Calculated properties

DFT (PBE) predicts that orthorhombic MoCr2Pb6 in C222 (remark: not the ground state; doubtful) has a magnetic moment per atom of 0.7 Bohr magnetons per atom.

PW91 predicts that monoclinic Na3Cr3GeO8 in P2/m has a magnetic moment per atom of 0.2 Bohr magnetons per atom.

DFT (LDA) gives tetragonal MnTa2Fe in P4/mmm a magnetic moment per atom of 0.2 Bohr magnetons per atom.

revPBE predicts that orthorhombic CaRuO3 (calcium ruthenium trioxide) in Imma has a magnetic moment per atom of 0.4 Bohr magnetons per atom.

PBE+D3(BJ) gives trigonal VHfSSe3 in P3m1 a magnetic moment per atom of 0.2 Bohr magnetons per atom.

PBE+U gives orthorhombic Ba4Y2Co6O13 in Fmmm a magnetic moment per atom of 0.0 Bohr magnetons per atom.

rSCAN gives tetragonal RhNiCu in I4mm (+2% (001) biaxial strain) a magnetic moment per atom of 0.5 Bohr magnetons per atom.

DFT (PBE) predicts that VWO5 in I4mm (on the lattice of HfWO5) has a magnetic moment per atom of 0.1 Bohr magnetons per atom.